{"formula": "Rb2Ca2AsSb", "sg": "P4mm", "case": "+1.5% biaxial strain in the (001) plane", "xc": "MACE-MPA-0 (machine-learned potential)", "remark": "without LO-TO splitting", "highest phonon wavenumber at q = 0 (without LO–TO splitting) [cm-1]": 184}
{"formula": "SnPtTe4", "sg": "P-3m1", "xc": "optB88-vdW", "bulk modulus B [GPa]": 44}
{"formula": "Be3InPAs2", "sg": "P-6m2", "xc": "PET-OMat-S (machine-learned potential)", "atomic volume [Å³ per atom]": 17}
{"formula": "Sn2SSe", "sg": "R-3m", "case": "-1% biaxial strain in the (11-20) plane", "xc": "LAK", "atomic volume [Å³ per atom]": 27}